With r2SCAN, we obtain for indium substituting for germanium in L12 Fe3Ge (on 1 of 8 sublattice sites) a DOS within ~0.4 eV of EF of 0.481 states/eV per atom, a spin polarization near EF of -6.63 %, a total spin magnetic moment of the cell of 59.71 μ_B and a maximum local spin moment of 2.596 μ_B. Calculations on Pd2CuSn [P4/mmm] with r2SCAN+D3(BJ)-ATM yield a DOS within ~0.4 eV of EF of 0.387 states/eV per atom. With r2SCAN+SOC, we obtain for zirconium substituting for gold in NbAu2 [P6/mmm, #191] (dopant: Zr, 3.12%) a DOS within ~0.4 eV of EF of 0.457 states/eV per atom. Calculations on Sc substituting for Hf in HfNbZn2 [P4/mmm] (1 in 8) with HSE03 yield a DOS within ~0.4 eV of EF of 0.487 states/eV per atom. With LDA, we obtain for HfNbCuSi2 [C2/m, #12] a DOS within ~0.4 eV of EF of 0.293 states/eV per atom. With LDA, we obtain for V substituting for Mo in MoNiP [Pnma] (1 in 8) a DOS within ~0.4 eV of EF of 0.770 states/eV per atom, a total spin magnetic moment of the cell of 0.000 μ_B and a maximum local spin moment of 0.000 μ_B. Calculations on cadmium substituting for titanium in Ti3AlC [R-3m, #166] (on 1 of 21 sublattice sites) with HSE06 yield a DOS within ~0.4 eV of EF of 0.445 states/eV per atom. Calculations on a neutral Cu vacancy (4-fold site) in Cu7BiO12 [Im-3] (40-atom cell) with r2SCAN yield a DOS within ~0.4 eV of EF of 0.476 states/eV per atom. Calculations on selenium substituting for bromine in ThBrCl [P21/m, #11] (on 1 of 8 sublattice sites) with r2SCAN+D4+SOC yield a DOS within ~0.4 eV of EF of 0.434 states/eV per atom. Calculations on MgRh2 [Fd-3m] with optB88-vdW yield a DOS within ~0.4 eV of EF of 1.086 states/eV per atom. With optB88-vdW, we obtain for Ag3Au5Sn [Imm2, #44] a DOS within ~0.4 eV of EF of 0.282 states/eV per atom. With LDA, we obtain for Al substituting for Ga in La2Ni3Ga2 [P21/m] (1 in 8) a DOS within ~0.4 eV of EF of 0.679 states/eV per atom. Calculations on carbon substituting for boron in Nb2RuB2 [P4/mnc, #128] (on 1 of 16 sublattice sites) with BEEF-vdW yield a DOS within ~0.4 eV of EF of 0.582 states/eV per atom. Calculations on K2TiNbO6 [P4mm, #99] with r2SCAN yield a DOS within ~0.4 eV of EF of 0.345 states/eV per atom, a spin polarization near EF of -64.60 % and a maximum local spin moment of 0.344 μ_B. Calculations on lead substituting for tungsten in orthorhombic WP (on 1 of 16 sublattice sites) with HSE06 yield a DOS within ~0.4 eV of EF of 0.373 states/eV per atom. With r2SCAN+D3(BJ)-ATM, we obtain for Ti3Se4 [P63/m] (remark: doubtful: the average over energy may be far from the value at the Fermi level itself, and can even change the other way) a DOS within ~0.4 eV of EF of 0.576 states/eV per atom.